## LiCaBN2 (I-4m2)
DFT (PBEsol) results
lowest optical-branch frequency at the BZ center (negative for an imaginary mode): 115.6 cm^-1
direction-averaged optical dielectric constant: 3.203
directionally averaged long-wavelength refractive index: 1.790
Δn (ne − no): 0.195

## Al6InSb7 (R3m)
DFT (PBEsol) results
lowest optical-branch frequency at the BZ center (negative for an imaginary mode): 25.36 cm^-1

## CaLaPdAg (Amm2)
DFT (PBEsol) results
lowest optical-branch frequency at the BZ center (negative for an imaginary mode): 79.75 cm^-1
total EPC strength λ: 0.324
mean free path of electrons at room temperature: 6.288 nm

## Ca3Sn2Cu2As4 (P-3m1)
HSE06 hybrid DFT results
lowest optical-branch frequency at the BZ center (negative for an imaginary mode): 31.74 cm^-1

## Zn4CdMgSe6 (Pmm2)
PET-OMat-S+D3(BJ) (machine-learned potential) results
lowest optical-branch frequency at the BZ center (negative for an imaginary mode): 34.60 cm^-1
average lattice thermal conductivity at room temperature: 6.559 W/(m·K)
κl,avg (300 K, no isotope scattering): 6.772 W/(m·K)

## ordered Al0.5Ga1.5Se2Te (Cm)
HSE06 hybrid DFT results
lowest optical-branch frequency at the BZ center (negative for an imaginary mode): 42.30 cm^-1

## K2SeCl4 (I4/mmm)
r2SCAN meta-GGA results
lowest optical-branch frequency at the BZ center (negative for an imaginary mode): 52.86 cm^-1

## AlPSnS (P3m1)
rVV10 results
lowest optical-branch frequency at the BZ center (negative for an imaginary mode): 69.70 cm^-1

## Sb2Se2Te (R3m), -1.2% uniaxial strain along [1-100]
SevenNet-l3i5+D3(BJ) (machine-learned potential) results
lowest optical-branch frequency at the BZ center (negative for an imaginary mode): 41.94 cm^-1

## ordered Ge0.5Si0.5O2 (Cmmm), +1.5% shear strain between [001] and [100]
r2SCAN meta-GGA results
lowest optical-branch frequency at the BZ center (negative for an imaginary mode): 195.5 cm^-1
average lattice thermal conductivity at room temperature: 54.83 W/(m·K)
κl,avg (300 K, no isotope scattering): 57.57 W/(m·K)

## AlAuPt2 (P4/mmm)
optB88-vdW results
lowest optical-branch frequency at the BZ center (negative for an imaginary mode): 87.55 cm^-1

## WSrF6 (P312)
r2SCAN meta-GGA results
remark: doubtful
lowest optical-branch frequency at the BZ center (negative for an imaginary mode): 43.11 cm^-1

## VO (P4/nmm), +1.5% shear strain between [100] and [001]
r2SCAN meta-GGA results
lowest optical-branch frequency at the BZ center (negative for an imaginary mode): 127.2 cm^-1

## Al2PSb (P3m1)
r2SCAN meta-GGA results
lowest optical-branch frequency at the BZ center (negative for an imaginary mode): 76.39 cm^-1

## hexagonal SnNi3, -2.4% uniaxial strain along [1-100]
HSE06 hybrid DFT results
lowest optical-branch frequency at the BZ center (negative for an imaginary mode): 101.3 cm^-1

## D022 tantalum trialuminide, +2% biaxial strain in the (001) plane, other dimensions held
BEEF-vdW results
lowest optical-branch frequency at the BZ center (negative for an imaginary mode): 151.7 cm^-1

## HfTa2N (P4/nmm), at 6 GPa
DFT (PBEsol) results
lowest optical-branch frequency at the BZ center (negative for an imaginary mode): 72.90 cm^-1

## hexagonal tungsten mononitride (P-6m2), +2.25% shear strain between [0001] and [1-100]
r2SCAN meta-GGA results
lowest optical-branch frequency at the BZ center (negative for an imaginary mode): 441.4 cm^-1

## Ti5In (P-62m), -1% biaxial strain in the (0001) plane
SevenNet-l3i5 (machine-learned potential) results
lowest optical-branch frequency at the BZ center (negative for an imaginary mode): 59.32 cm^-1

## Zn2GeO4 (Imma)
HSE06 hybrid DFT results
lowest optical-branch frequency at the BZ center (negative for an imaginary mode): 95.60 cm^-1

## Ti2CB (P-3m1)
DFT (PBEsol) results
lowest optical-branch frequency at the BZ center (negative for an imaginary mode): 123.6 cm^-1
basal-plane ρe-ph at room temperature: 10.17 μΩ-cm
phonon resistivity ρph parallel to c at room temperature: 29.88 μΩ-cm
total EPC strength λ: 0.285
mean free path of electrons at room temperature: 11.42 nm

## AlLaSe2 (P2_1), on the lattice of LaGaSe2
HSE06 hybrid DFT results
lowest optical-branch frequency at the BZ center (negative for an imaginary mode): 69.27 cm^-1

## SnPb4Se2Te3 (R3m), -4.5% biaxial strain in the (0001) plane
r2SCAN meta-GGA results
lowest optical-branch frequency at the BZ center (negative for an imaginary mode): -29.49 cm^-1

## Ag2AcBS4 (I222), -3.6% uniaxial strain along [100], other dimensions held
PET-OMat-S (machine-learned potential) results
lowest optical-branch frequency at the BZ center (negative for an imaginary mode): 34.32 cm^-1

## SiC (Imm2)
r2SCAN meta-GGA results
lowest optical-branch frequency at the BZ center (negative for an imaginary mode): 268.2 cm^-1

## ordered Hf0.5Zr0.5CoAs (P-4m2)
BEEF-vdW results
lowest optical-branch frequency at the BZ center (negative for an imaginary mode): 120.1 cm^-1

## Rb2LiYI6 (Fm-3m)
HSE06 hybrid DFT results
lowest optical-branch frequency at the BZ center (negative for an imaginary mode): -26.24 cm^-1

## W2TaSi6 (C222)
DFT (PBEsol) results
lowest optical-branch frequency at the BZ center (negative for an imaginary mode): 142.5 cm^-1
total EPC strength λ: 0.281
mean free path of electrons at room temperature: 8.107 nm

## L21 Co2TiGe, -1% biaxial strain in the (110) plane
DFT (PBEsol) results
lowest optical-branch frequency at the BZ center (negative for an imaginary mode): 213.0 cm^-1

## β-SeO2 (Pmc21), -0.8% biaxial strain in the (001) plane
PET-OMat-S+D3(BJ) (machine-learned potential) results
lowest optical-branch frequency at the BZ center (negative for an imaginary mode): 31.54 cm^-1

## hexagonal tricobalt nitride, +1.5% uniaxial strain along [0001], other dimensions held
DFT (PBEsol) results
lowest optical-branch frequency at the BZ center (negative for an imaginary mode): 141.2 cm^-1

## Al2IrY (Cmcm)
DFT (PBEsol) results
lowest optical-branch frequency at the BZ center (negative for an imaginary mode): 93.68 cm^-1